derived from r²SCAN and from diffusion Monte Carlo on cohesion (with LDA's fixed nodes) gives YAB (YAl3(BO3)4) (R32) a cohesive energy density (CED) from diffusion quantum Monte Carlo of 0.751 eV/Å³.